Computed values

r²SCAN+rVV10 gives a film of Fm-3m TiN(100) on P-31m CdAs2O6(10-10) a shortest nearest-neighbor distance across the interface of 1.72 angstrom and an interface dipole of -3.98 eV.

r²SCAN+rVV10 predicts that a film of Pnma YAlO3(001) on F-43m ZnS(110) has a work of interfacial separation of 1.44 J/m^2, a shortest nearest-neighbor distance across the interface of 1.97 angstrom and an interface dipole of -1.28 eV.